DFT results

[PBEsol on HSE06 geometries] HfO2 (Pca21, no. 29), complex of interstitial hydrogen and a nitrogen substitutional on oxygen (H_i–N_O), charge -1, spin 1/2, on the O site with 3 Hf at a mean 2.10 Å, about C1 symmetry, nucleus: Hf with 7 O at 2.06 to 2.26 Å, with the most spin (remark: hardly checked against measurements for such a metal; this charge is never the stable one; the electron may be partly the host's own; the orbital term is left out, and may be large; the isotropic part lacks core polarization): isotropic ¹⁷⁷Hf hyperfine coupling a = 4.09 MHz, axial ¹⁷⁷Hf hyperfine coupling b (A∥ = a + 2b) = 8.60 MHz